[r2SCAN] Cu in Fm-3m, Al–Al solute pair (both atoms on Cu lattice sites), 2.70 Å pair in a 108-site cell, parent sites 2.53 Å apart, 4 host atoms common to both first shells: change in the relaxation volume on pairing = 0.3 Å³, largest displacement of a host atom = 0.05 Å, Bader charge of Al = 1.67 e, shortest Al-Cu distance = 2.48 Å, displacement of Al off the lattice site = 0.09 Å
[r2SCAN] Al in Fm-3m, B-O pair (interstitial B and interstitial O), 108-site supercell, 4.42 Å apart, sharing no host neighbours, B beside 6 Al, O beside 4 Al: change in the relaxation volume on pairing = 0.2 Å³, largest displacement of a host atom = 0.18 Å, Bader charge of B = -3.61 e, shortest B-Al distance = 2.12 Å, Bader charge of O = -1.86 e, shortest O-Al distance = 1.86 Å
[r2SCAN] CuAl2 in I4/mcm, H_i-N_i defect pair, θ-phase supercell with 96 lattice sites, H–N distance 1.03 Å, 2 shared host neighbours, 3 Al around H and 3 around N: change in the relaxation volume on pairing = 4.7 Å³, largest displacement of a host atom = 0.80 Å, Bader charge of H = 0.23 e, shortest H-Al distance = 1.91 Å, Bader charge of N = -2.04 e, shortest N-Al distance = 1.89 Å
[r2SCAN] Mo in Im-3m, complex of off-centre F_Mo with one O interstitial, supercell: 108 sites, separation: 2.87 Å, shared host neighbors: none, Mo neighbors: 5 for F, 4 for O: change in the relaxation volume on pairing = -0.4 Å³, largest displacement of a host atom = 0.35 Å, Bader charge of F = -0.79 e, shortest F-Mo distance = 2.24 Å, displacement of F off the lattice site = 0.97 Å, Bader charge of O = -1.22 e